Calculated properties

When Na2Gd2MgSi4O12F2 in No. 14 is calculated with r2SCAN shifted to the HSE06 gap, the long-wavelength refractive index is 1.62, the ε_∞ is 2.64, the index of refraction n for 589 nm light is 1.64, the long-wavelength refractive-index anisotropy is 0.032, the birefringence at 589 nm is 0.033 and the Abbe number (ν_d) is 77.

When RbBa2MnCl8 in No. 2 is calculated with r2SCAN+U+rVV10 shifted to the HSE06 gap, the long-wavelength refractive index is 1.83, the ε_∞ is 3.36, the index of refraction n for 589 nm light is 2.00, the long-wavelength refractive-index anisotropy is 0.191, the birefringence at 589 nm is 0.693 and the direct absorption onset at α = 1 μm⁻¹ is 1.89 eV.

We ran r2SCAN+rVV10 shifted to the HSE06 gap on TlGeClF2 in No. 11 and found that its long-wavelength refractive index is 1.93, its ε_∞ is 3.71, its index of refraction n for 589 nm light is 1.99, its long-wavelength refractive-index anisotropy is 0.203, its birefringence at 589 nm is 0.244 and its Abbe number (ν_d) is 21.

When Ca(OH)At in No. 12 is calculated with r2SCAN shifted to the HSE06 gap, the long-wavelength refractive index is 1.97, the ε_∞ is 3.89, the index of refraction n for 589 nm light is 2.04, the long-wavelength refractive-index anisotropy is 0.040, the birefringence at 589 nm is 0.045 and the Abbe number (ν_d) is 20.

We ran r2SCAN shifted to the HSE06 gap + SOC on CuGaGeTe4 in I-4 and found that its long-wavelength refractive index is 3.47, its ε_∞ is 12.0, its index of refraction n for 589 nm light is 3.82, its long-wavelength refractive-index anisotropy is 0.048, its birefringence at 589 nm is 0.152 and its direct absorption onset at α = 1 μm⁻¹ is 1.13 eV.

We ran r2SCAN+rVV10 shifted to the HSE06 gap on Cs3Sm2DySe6 in No. 12 and found that its long-wavelength refractive index is 2.29, its ε_∞ is 5.24, its index of refraction n for 589 nm light is 2.44, its long-wavelength refractive-index anisotropy is 0.081, its birefringence at 589 nm is 0.115 and its Abbe number (ν_d) is 10.

When Sr2NiTiO6 in No. 225 is calculated with r2SCAN+U shifted to the HSE06 gap, the long-wavelength refractive index is 2.76, the ε_∞ is 7.60, the index of refraction n for 589 nm light is 4.14, the direct absorption onset at α = 1 μm⁻¹ is 2.06 eV, the calculated absorption onset relative to the band gap is 0.44 eV and the direct absorption onset at α = 10 μm⁻¹ is 2.12 eV.

We ran r2SCAN shifted to the HSE06 gap on MoTe2O7 in P21/c and found that its long-wavelength refractive index is 2.14, its ε_∞ is 4.57, its index of refraction n for 589 nm light is 2.21, its long-wavelength refractive-index anisotropy is 0.097, its birefringence at 589 nm is 0.112 and its Abbe number (ν_d) is 21.

We ran r2SCAN+rVV10 shifted to the HSE06 gap on LiNpSn2Cl8 in No. 2 and found that its long-wavelength refractive index is 1.91, its ε_∞ is 3.65, its index of refraction n for 589 nm light is 1.96, its long-wavelength refractive-index anisotropy is 0.065, its birefringence at 589 nm is 0.078 and its Abbe number (ν_d) is 25.

We ran r2SCAN+rVV10 shifted to the HSE06 gap on BaAl4Se7 in Pc and found that its long-wavelength refractive index is 2.34, its ε_∞ is 5.47, its index of refraction n for 589 nm light is 2.45, its long-wavelength refractive-index anisotropy is 0.033, its birefringence at 589 nm is 0.037 and its Abbe number (ν_d) is 17.

When Sr4MgRe2O12 in No. 166 is calculated with r2SCAN shifted to the HSE06 gap, the long-wavelength refractive index is 2.24, the ε_∞ is 5.02, the index of refraction n for 589 nm light is 2.36, the long-wavelength refractive-index anisotropy is 0.024, the birefringence at 589 nm is 0.019 and the Abbe number (ν_d) is 13.

When Ba2HfTiS6 in No. 166 is calculated with r2SCAN shifted to the HSE06 gap, the long-wavelength refractive index is 3.02, the ε_∞ is 9.11, the index of refraction n for 589 nm light is 3.33, the long-wavelength refractive-index anisotropy is 0.112, the birefringence at 589 nm is 0.147 and the direct absorption onset at α = 1 μm⁻¹ is 1.22 eV.

When SrLa2IrO6 in No. 14 is calculated with r2SCAN shifted to the HSE06 gap, the long-wavelength refractive index is 2.22, the ε_∞ is 4.92, the index of refraction n for 589 nm light is 1.93, the long-wavelength refractive-index anisotropy is 0.195, the birefringence at 589 nm is 0.422 and the direct absorption onset at α = 1 μm⁻¹ is 1.65 eV.

We ran r2SCAN shifted to the HSE06 gap on YAgMo2O8 in No. 12 and found that its long-wavelength refractive index is 2.26, its ε_∞ is 5.11, its index of refraction n for 589 nm light is 2.35, its long-wavelength refractive-index anisotropy is 0.093, its birefringence at 589 nm is 0.114 and its Abbe number (ν_d) is 20.

We ran r2SCAN shifted to the HSE06 gap on NaCuPaS3 in No. 63 and found that its long-wavelength refractive index is 2.36, its ε_∞ is 5.56, its index of refraction n for 589 nm light is 2.56, its long-wavelength refractive-index anisotropy is 0.244, its birefringence at 589 nm is 0.361 and its direct absorption onset at α = 1 μm⁻¹ is 2.14 eV.

When Mg2FeH6 in No. 225 is calculated with r2SCAN shifted to the HSE06 gap, the long-wavelength refractive index is 2.07, the ε_∞ is 4.30, the index of refraction n for 589 nm light is 2.12, the Abbe number (ν_d) is 36, the direct absorption onset at α = 1 μm⁻¹ is 5.12 eV and the calculated absorption onset relative to the band gap is 0.86 eV.